{"formula": "B2 TiRu", "sg": "Pm-3m", "case": "Mn substituting for Ti, 25% Mn", "xc": "MS2", "average DOS within approximately ±0.4 eV of the Fermi level [states/eV per atom]": 0.401, "spin polarization near the Fermi level [%]": 42.41, "net spin magnetization integrated over the cell [μB]": 3.406, "largest local magnetic moment (spin contribution) [μB]": 3.314}
{"formula": "TaTiMo2Al12", "sg": "I4/mmm", "case": "neutral Ta-on-Mo antisite, 32-atom cell", "xc": "PBEsol", "average DOS within approximately ±0.4 eV of the Fermi level [states/eV per atom]": 0.311}
{"formula": "AlZn5Sr6", "sg": "Cmmm", "xc": "OFR2", "average DOS within approximately ±0.4 eV of the Fermi level [states/eV per atom]": 0.704}
{"formula": "AuPd2RhBa6", "sg": "R3", "case": "Mn_Rh, 1 of 4 replaced", "xc": "PBEsol", "average DOS within approximately ±0.4 eV of the Fermi level [states/eV per atom]": 0.694, "spin polarization near the Fermi level [%]": -9.10, "net spin magnetization integrated over the cell [μB]": 3.268, "largest local magnetic moment (spin contribution) [μB]": 3.719}